First-principles data

With HSE06 on r²SCAN geometries, we obtain for an O atom (bonded to 1 In and 2 Ga; 2.51 Å from the defect) at an O vacancy (charge 0; the missing O was bonded to 3 In and 1 Ga; nearest metals In at 1.9 Å, In at 2.0 Å, In at 2.5 Å, Ga at 2.5 Å and Ga at 2.9 Å) in glassy InGaZnO4 (remark: such values missed their lab check; a learned potential made the glass) a nuclear quadrupole coupling constant C_Q of ¹⁷O of -4.21 MHz.